Computed values

Within PBE, K2Ba3SrCa2 (R3m) is found to have an electronic density of states near the Fermi level (within about 0.4 eV) of 1.485 states/eV per atom and a mixing enthalpy with respect to R3m K₂Ba₃Sr₃ and R3m K₂Ba₃Ca₃ of -6.250 meV/atom. A (100)-oriented surface of ordered W₀.₅Mo₀.₅Si₂ (#12) (3.9 Å film) was studied in PBE, where its surface energy equals 2.34 J/m^2. Within LDA, the (101) surface of Ta2Co (I4/mcm) (9.5 Å film) is found to have an electronic density of states near the Fermi level (within about 0.2 eV) of 1.053 states/eV per atom. Within PBE, Si substituting for Sb in Ga₄P₂AsSb (#160) (1 in 4) (remark: doubtful: the moment doesn't fit the electron count, so bands are partly filled on this k-mesh) is found to have a M_tot per cell of 0.555 μB and a largest local magnetic moment (spin contribution) of 0.042 μB. Li substituting for Ni in RbNiCl3 (P63/mmc) (1 in 6) was studied in PBEsol, where its M_tot per cell equals 9 μB and its largest local magnetic moment (spin contribution) equals 1.264 μB. A (111)-oriented surface of TaAg₃ (#221) (7.2 Å film) was studied in PBE, where its surface energy equals 1.03 J/m^2. Within LDA, a (001)-oriented surface of ZrNi₄As₂ (#136) (9.3 Å film) is found to have an electron work function of 4.68 eV. Within PBE, a (100)-oriented surface of FeB-type TiSi (13.1 Å film) is found to have a surface energy of 2.32 J/m^2.